{"formula": "Ta₆WPt", "sg": "#139", "xc": "MACE-MPA-0 (machine-learned potential)", "C44 [GPa]": 82.89, "Poisson's ratio (Hill)": 0.372, "longitudinal sound velocity vl (polycrystalline) [km/s]": 4.477, "shear sound speed (polycrystalline) [km/s]": 2.021, "Debye temperature ΘD from the average sound velocity [K]": 261.4}
{"formula": "Cu₃AlS₄", "sg": "#121", "xc": "MACE-MPA-0 (machine-learned potential)", "C44 [GPa]": 37.39, "Poisson's ratio (Hill)": 0.352, "longitudinal sound velocity vl (polycrystalline) [km/s]": 5.293, "shear sound speed (polycrystalline) [km/s]": 2.529, "Debye temperature ΘD from the average sound velocity [K]": 320.7}